We ran PET-OMat-S (machine-learned potential) on CaB2GeO6 (space group R-3) and found that its C44 is 38.66 GPa, its Hill-averaged Poisson ratio is 0.293, its speed of sound (longitudinal, polycrystalline) is 7.460 km s⁻¹, its polycrystalline transverse sound velocity is 4.034 km s⁻¹ and its Debye temperature ΘD from the average sound velocity is 614.6 K.
When the Mn-Ga-Sn compound MnGaSn (space group I4mm) is calculated with HISS, the net magnetization is 0.0 Bohr magnetons per atom.
We ran r2SCAN+rVV10 on AcCuSeO6 (space group P312) (on the lattice of AcCuTeO6) and found that its maximum local spin moment is 0.979 Bohr magnetons.
We ran BLYP on the Mn-Fe-Co compound MnFe2Co3 (space group P4/mmm) (-2.4% biaxial strain in the (110) plane) and found that its N(E) within ~0.2 eV of EF is 0.586 states/eV per atom, its spin polarization near EF is -8.67 % and its maximum local spin moment is 3.077 Bohr magnetons.
We ran revTPSS on the hafnium molybdenum silicide HfMoSi (space group Ima2) and found that its E_form is -0.6 eV atom⁻¹.
When VNIBr3 (space group P-1) is calculated with PET-MAD-S 1.6+D3(BJ) (machine-learned potential), the E_form is -0.7 eV atom⁻¹.
When MgZn3S2Se2 (space group R-3m) (on the lattice of MgCd3S2Se2) is calculated with DFT (r2SCAN) (remark: without LO-TO splitting), the top zone-centre optical mode is 262 1/cm.
We ran DFT-PBEsol on PtAu (space group Pmmn) and found that its EPC constant λ is 0.292 and its conduction-electron mean free path at 300 K is 13.25 nm.